DFT results

wurtzite AlN with 8.33% Mg and 8.33% Hf on the cation sublattice ((0001) film at -2% biaxial strain, one quasi-random Al40Mg4Hf4N48 cell) was studied in r2SCAN+rVV10, where its effective coordination number of Al equals 4.0, its average first-shell bond length of Al equals 1.878 Å, its effective coordination number of Mg equals 4.0, its average first-shell bond length of Mg equals 2.029 Å, its effective coordination number of Hf equals 4.0 and its average first-shell bond length of Hf equals 2.021 Å. gaseous InMePh (name: methyl(phenyl)indium) was studied in B2GP-PLYP-D3(BJ)//ωB97X-D3(BJ) (remark: not checked against measurements), where its IP_vert equals 6.78 eV, its adiabatic ionisation energy equals 5.72 eV, its vertical electron affinity equals 1.07 eV, its EA (adiabatic) equals 1.54 eV and its vertical photodetachment energy of the anion equals 1.84 eV. Within r2SCAN+rVV10, polar orthorhombic (Pca21) ZrO2 with La on 6.25% of the cation sites and compensating vacancies on 1.56% of the O sites, with the dopants filling adjacent cation planes in turn, normal to the polar phase's b axis (stress-free, Zr30La2O63 cell, uniform polarization reversal with oxygen crossing the cation planes, through Pbcm) is found to have a mean anion displacement relative to the cations of 0.710 Å and an effective anion charge averaged over the switching path of -2.03 e. Within r2SCAN+rVV10, the reaction Si-F + NH3 → Si-NH2 + HF of one molecule with one Si-F bond in FSG dielectric (SiOF) with [F] = 7 at.% (Si36F8O68) (at one 1.58 Å bond picked as typical, with the attacked Si bonded to F at 1.58, O at 1.60, O at 1.62 and O at 1.62 Å, and the leaving F to 1 Si) (remark: the glass is a bond-switching model) is found to have a ΔE_ZPE (free gas + empty glass → pre-reactive complex) of 0.04 eV, a ZPE of the transition state minus that of the free gas and the empty glass of 0.02 eV and a zero-point contribution to the reaction energy (referenced to the isolated molecule and the empty glass, by-product in the gas phase) of -0.05 eV. Within r2SCAN ΔSCF on r2SCAN+rVV10 geometries, an N atom (bonded to 2 C and Ta; one of 2 alike) of intact adsorbed Ta(NMe2)5 on non-crystalline InGaZnO4 carrying 6.9 OH per nm² of surface (coverage 0.86 per nm²) (remark: not checked against measurements; one small patch, and a learned potential made the glass; the surface is metastable, as it has a lower form; at best metastable, as a reacted form is lower) is found to have a core-level N 1s binding-energy shift (relative to N bonded to 2 C and Ta in gaseous Ta(NMe2)5, 1.44, 1.45 and 2.03 Å from its heavy neighbours) of -0.64 eV, an initial-state part of the N 1s shift (relative to N bonded to 2 C and Ta in gaseous Ta(NMe2)5, 1.44, 1.45 and 2.03 Å from its heavy neighbours) of 0.35 eV and a final-state (screening) part of the N 1s shift (relative to N bonded to 2 C and Ta in gaseous Ta(NMe2)5, 1.44, 1.45 and 2.03 Å from its heavy neighbours) of -0.99 eV. Within HSE06, Ge substituting for Al adjacent to a missing O atom (Ge_{Al}–v_{O}) in α-alumina in R-3c, no. 167 (in its lowest form at each charge) (remark: not checked against measurements) is found to have a V_rel (q = -1, EF = VBM) of 9.3 Å3, a defect relaxation volume in charge state -1 at EF = E_CBM of 1.1 Å3, a slope of defect formation energy vs. (001) biaxial tensile strain, charge state -1, Fermi level at VBM of -359 meV/%, a dE_f/dε for uniaxial stress ∥ [100] (ε > 0 in tension, q = -1, EF = E_VBM, min. over orientations) of -130 meV/% and an upper limit over orientations of the formation energy vs. tensile strain slope, uniaxial stress along [100], charge -1, Fermi energy at the valence band edge of -117 meV/%. Within r2SCAN, interstitial O at the coincidence interface of Pnma NiSi(010) with Ta-terminated WC-type TaN(0001) (most stable site, one solute atom per 1.42 nm², matched at 5:19 surface cells, rotated by 7.4°, TaN strained by 3.5% and -3%) (remark: an idealized interface, with no sites tried inside the TaN) is found to have a minimum O-Si distance from the solute of 1.70 Å, a minimum O-Ta distance from the solute of 2.04 Å, a Q_Bader(O solute) of -1.53 e and a Voronoi atomic volume of segregated O of 10.8 Å3. Within PBEsol (partly with r2SCAN force constants) + T-matrix and Boltzmann transport, Zr substituting for Al (Zr_{Al}) in aluminum nitride (charge +1, no free-carrier scattering, 1e20 defects/cm³, averaged over directions) (remark: the same calculation in r2SCAN missed its lab check on dopants that give free carriers) is found to have a lattice thermal conductivity at 300 K with defect scattering from the mass difference only of 148 W/(m·K). Within ωB97M-V/C-PCM//B3LYP-D4, Si–O bond cleavage in Si(OSiH3)2(OH)-OSiH3 (a cluster model of SiO2) by NH2O⁻ in aqueous solution (3 further explicit waters, etchant at 1 mol/L, associative path) (remark: this method missed its lab check) is found to have a Gibbs free energy change for forming the third intermediate (adduct) from the isolated reactants at 25 °C of -15.3 kJ/mol, a G_rel of the 4th TS (Si–O bond-breaking step, 25 °C, separated reactants as reference) of 19.7 kJ/mol and a Gibbs free energy change from the separated reactants to the product complex at 25 °C of -13.9 kJ/mol. Within rev-vdW-DF2//r2SCAN+rVV10, the etch step (*O)2ZrF2 + HCl(g) → (*O)ZrClF2···*OH (HCl adding across the Zr-O back bond; once the site has reacted with 1 HF; Zr in place of the reacting Si atom; the site also has a dative bond to *OH) on (101) surface of α-cristobalite SiO2 with a single-silanol density of 4.9 nm⁻² (1.63 nm² cell) (remark: r2SCAN+rVV10 missed its lab check on barriers) is found to have a reaction barrier measured from the adsorbed initial state of 0.20 eV, a ΔETS vs. isolated reactants of -0.19 eV, a ΔE‡_rev of 0.26 eV and an overall Ea (max. rise from any state to a later state) of 0.20 eV. a +2 charged peroxide defect (self-trapped holes) in amorphous indium gallium zinc oxide (In:Ga:Zn = 2:1:1) (on atoms within a few Å of an O site at the top of the valence band, originally bonded to Zn at 1.92 Å, In at 2.06 Å, In at 2.13 Å) was studied in HSE06 (remark: a learned potential made the glass; not checked against measurements, and a related check on crystals missed; a single hole may be bound too weakly; one site in one model), where its effective electron correlation energy (U) equals -0.51 eV. Within r2SCAN, an O atom (bonded to 1 Ga and 2 Zn; to 1 In, 1 Ga and 1 Zn without the defect; 3.59 Å from the defect) at interstitial H (charge -1; as a hydroxyl; nearest metals In at 2.6 Å, Zn at 2.6 Å, In at 2.7 Å, Zn at 2.7 Å and In at 2.8 Å) in amorphous In-Ga-Zn-O (In:Ga:Zn = 5:1:6) (remark: such values missed their lab check; a learned potential made the glass; the structure isn't a minimum in HSE06; it may ionize in a larger cell; metals trap two of the electrons, and in HSE06 such forms are almost never as stable as charge +1) is found to have a C_Q (e²qQ/h) of ¹⁷O of 3.90 MHz and a quadrupolar asymmetry of 0.66. Within HSE06-D3//r2SCAN+rVV10, tricarbonyl(1,3-cyclohexadiene)ruthenium adsorbed on β-Si3N4(0001) with 6.0 F and 6.0 NH per nm² (coverage 0.67 per nm², intact) (remark: not checked against measurements) is found to have an adsorption energy, defined as E(adsorbate/surface) − E(surface) − E(free adsorbate) of -0.67 eV. the first transition state in the aqueous cleavage of the Si-F bond of Si(OH)3-F by water (helped by H3PO4) (3 further explicit waters, etchant at 1 mol/L, associative path; at this point: Si-O forms) was studied in B3LYP-D4/C-PCM, where its Si–F_LG distance (LG: leaving group) equals 1.642 Å, its absolute value of the imaginary frequency equals 140 cm-1, its bond-forming Si–O distance equals 2.292 Å and its ∠(forming bond, bond to LG) equals 177 deg. Within rev-vdW-DF2, EtOH adsorbed on bare Ti(0001) (coverage 0.84 per nm², intact) (remark: the program warned about an electronic state; at best metastable, as a reacted form is lower in r2SCAN+rVV10) is found to have a d_min(O_ads-Ti_surf) of 2.29 Å. Within LAK on r2SCAN geometries, an O atom (bonded to 4 In at 2.12 to 2.42 Å) in amorphous In-Ga oxide (In:Ga = 1:1) (defect-free, quenched sample 4) (remark: such values missed their lab check; a learned potential made the glass) is found to have a C_Q (e²qQ/h) of ¹⁷O of 1.66 MHz.